1. hexagonal BeO (0001) (space group P6_3mc, hexagonal), wurtzite structure, 21.9 Å slab, with a stepped cut in a cell of 5.39 × 5.39 Å at 60°: r2SCAN meta-GGA (remark: may depend on the slab's thickness; may be a surface state) lowest of the 2 distinct vacuum-referenced ionization energies 4.44 eV, highest of the 2 distinct vacuum-referenced ionization energies 6.32 eV
2. SnO2 (space group P42/mnm), (100) surface, rutile-type structure, 19.0 Å slab, relaxed in the 1×1 cell, cut between atomic planes 0.53 Å apart, with O outermost on both sides: r2SCAN meta-GGA (remark: may be a surface state) binding energy of the highest occupied state relative to the vacuum level 8.40 eV